Simulation summary

[DFT (LDA)] Zn/Zr co-substituted AlN in the layered hexagonal phase, kept flat, with cation-site fractions of 8.33% and 8.33%, respectively, epitaxial constraint: wurtzite-phase (0001), biaxial strain +3%, single quasirandom configuration, Al40Zn4Zr4N48 (remark: not checked against measurements): a-axis length = 3.241 Å, c-axis lattice parameter = 4.335 Å
[DFT-PBEsol] ZrO2:Tm (Pca2₁, 6.25% cation-site substitution, 1.56% of O sites vacant for charge balance), zero stress, one Zr30Tm2O63 special quasirandom structure (SQS) (remark: not checked against measurements): a-axis length = 5.263 Å, b lattice parameter = 5.063 Å, c-axis lattice parameter = 5.096 Å
[r²SCAN+rVV10] SrTiO3/SrHfO3 superlattice (perovskite structure, (110) orientation), (m, n) = (3, 1) cation planes, stress σ = 0, SG P21, apc ≤ bpc (remark: not checked against measurements): unit-cell dimension a = 3.922 Å, b-axis lattice constant = 3.960 Å, c-axis lattice constant = 3.971 Å, cell volume divided by the number of formula units = 61.66 Å3, avg. ∠M–X–M (X = anion linking MX₆ octahedra) = 167.6 °, largest deviation of α, β or γ from 90° = 0.1 °
[DFT-r2SCAN] cobalt-doped zinc blende ZnO, 16.7 at.% on the cation sublattice, zero stress, one Zn40Co8O48 special quasirandom structure (SQS) (remark: not checked against measurements; an electronic state is unsure): a-axis length = 4.552 Å